1. SrPbSO6 (P312): TASK (remark: doubtful) hole eff. mass (directional harmonic avg.) 4.921 m₀
2. RbSnSb (R3m): mBEEF hole eff. mass (directional harmonic avg.) 0.335 m₀
3. MgCdC2N4 (R-3m), 1 + 1 superlattice: DFT-PBEsol hole eff. mass (directional harmonic avg.) 1.192 m₀, Voigt–Reuss–Hill shear modulus 24.55 GPa, Young's modulus (Voigt–Reuss–Hill average) 68.05 GPa, C11 125.5 GPa, C12 54.78 GPa, C13 76.42 GPa
4. B4PAsSb2 (R3m): DFT (LDA) hole eff. mass (directional harmonic avg.) 0.241 m₀